DFT results

According to r2SCAN with HSE06 band edges, substitutional Cl on the O site (Cl_O) in monoclinic WO3 (P21/c, monoclinic) (Wyck. 4e, frac. coords 0.22 0.04 0.51, defect's lowest-energy growth limit) (remark: further charges may be stable) has a formation energy in the 0 charge state with the Fermi level at the valence band maximum of 1.25 eV. At the r2SCAN with HSE06 band edges level, Al on Zn's site in Zn4V2O9 (P21) (site 2a at 0.28 0.7 0.39, in the growth that favours it most) (remark: further charges may be stable) shows a formation energy in the 0 charge state with the Fermi level at the valence band maximum of 0.82 eV. At the r2SCAN with HSE06 band edges level, substitutional F on the O site (F_O) in cotunnite HfO2 (4c position, (x, y, z) = (0.48, 0.25, 0.84), growth chemical potentials minimizing the defect's E_form) (remark: further charges may be stable) shows a formation energy in the 0 charge state with the Fermi level at the valence band maximum of 1.08 eV. At the r2SCAN with HSE06 band edges level, antisite Bi on the Sc sublattice (Bi_Sc) in monoclinic perovskite BiScO3 (4c position, (x, y, z) = (0.25, 0.25, 0), growth chemical potentials minimizing the defect's E_form) (remark: further charges may be stable) shows a formation energy in the +1 charge state with the Fermi level at the valence band maximum of -0.34 eV and a formation energy in the 0 charge state with the Fermi level at the valence band maximum of 1.24 eV. At the r2SCAN with HSE06 band edges level, antisite O on the N sublattice (O_N) in Hf3O3N2 (Cm, monoclinic) (Wyckoff 2a (0.82, 0, 0.06), at the chemical potential limit that most favors the defect) shows a formation energy in the +1 charge state with the Fermi level at the valence band maximum of -2.87 eV and a formation energy in the -1 charge state with the Fermi level at the valence band maximum of 5.84 eV. According to r2SCAN with HSE06 band edges, the Zn self-interstitial (Zn_i) in Zn3Mo2O9 (P21/m, monoclinic) (growth conditions giving the lowest defect formation energy) (remark: further charges may be stable) has a formation energy in the +1 charge state with the Fermi level at the valence band maximum of -0.07 eV. At the r2SCAN with HSE06 band edges level, the Nd self-interstitial (Nd_i) in NdEr3S6 (P21/m, monoclinic) (growth conditions giving the lowest defect formation energy) (remark: further charges may be stable) shows a formation energy in the +3 charge state with the Fermi level at the valence band maximum of -2.26 eV. According to r2SCAN with HSE06 band edges, antisite Se on the O sublattice (Se_O) in Tb3ONSe2 (C2/m, monoclinic) (growth conditions giving the lowest defect formation energy) has a formation energy in the +2 charge state with the Fermi level at the valence band maximum of -0.19 eV and a formation energy in the 0 charge state with the Fermi level at the valence band maximum of 2.05 eV. At the r2SCAN with HSE06 band edges level, Gd on La's site in La4Si2O7Se3 (I41/amd) (site 16g at 0.17 0.42 0.88, in the growth that favours it most) shows a formation energy in the 0 charge state with the Fermi level at the valence band maximum of 0.13 eV. According to r2SCAN with HSE06 band edges, substitutional Mo on the Nb site (Mo_Nb) in Wadsley–Roth Nb9O21(PO4) (I-4, tetragonal) (8g site at (0.11, 0.22, -0.01), under growth conditions most favorable to the defect) (remark: further charges may be stable; By its imaginary polar vibration the perfect crystal would distort at 0 K, and these numbers are for the undistorted form) has a formation energy in the +1 charge state with the Fermi level at the valence band maximum of -2.67 eV and a formation energy in the 0 charge state with the Fermi level at the valence band maximum of 0.15 eV. According to r2SCAN with HSE06 band edges, substitutional N on the S site (N_S) in Mg2HgCdS4 (I-42m, tetragonal) (growth conditions giving the lowest defect formation energy) has a formation energy in the 0 charge state with the Fermi level at the valence band maximum of 4.38 eV. At the r2SCAN with HSE06 band edges level, the Zn self-interstitial (Zn_i) in columbite-type ZnV2O6 (growth conditions giving the lowest defect formation energy) shows a formation energy in the +1 charge state with the Fermi level at the valence band maximum of 0.28 eV. At the r2SCAN with HSE06 band edges level, interstitial O in YScO3 (Pnma) (in the growth that favours it most) shows a formation energy in the +2 charge state with the Fermi level at the valence band maximum of 1.40 eV. According to r2SCAN with HSE06 band edges, a H interstitial (H_i) in BaSm2PtO5 (P4/mbm, tetragonal) (growth conditions giving the lowest defect formation energy) (remark: further charges may be stable) has a formation energy in the +1 charge state with the Fermi level at the valence band maximum of -0.64 eV. At the r2SCAN with HSE06 band edges level, Ti on Pb's site in PbTi2O6 (C2/m) (in equilibrium with the phases into which the crystal would decompose) (remark: further charges may be stable) shows a formation energy in the +1 charge state with the Fermi level at the valence band maximum of 0.24 eV. At the r2SCAN+rVV10 with HSE06 band edges level, substitutional Gd on the Cd site (Gd_Cd) in CdSe (P63mc, hexagonal) (Wyckoff 2a (0, 0, 0), at the chemical potential limit that most favors the defect) (remark: further charges may be stable) shows a formation energy in the +1 charge state with the Fermi level at the valence band maximum of -0.34 eV and a formation energy in the 0 charge state with the Fermi level at the valence band maximum of 1.20 eV.